clean Cu(111) surface, O atom (in C4CoO4; bonded to C; O-C 1.16 Å; one of 6 alike) of reacted Co2(CO)8 (split into 2 × C4CoO4 (on Cu)), areal coverage of 1.14 per square nanometer by r2SCAN ΔSCF on r2SCAN+rVV10 geometries (remark: not checked against measurements; other products may be lower) -> core-level O 1s binding-energy shift (relative to O bonded to C in gaseous Co2(CO)8, a mean over 6 such atoms, after adding the adsorbate-free surface's work function) -3.38 eV, initial-state part of the O 1s shift (relative to O bonded to C in gaseous Co2(CO)8, a mean over 6 such atoms, after adding the adsorbate-free surface's work function) -0.67 eV, final-state (screening) part of the O 1s shift (relative to O bonded to C in gaseous Co2(CO)8, a mean over 6 such atoms, after adding the adsorbate-free surface's work function) -2.71 eV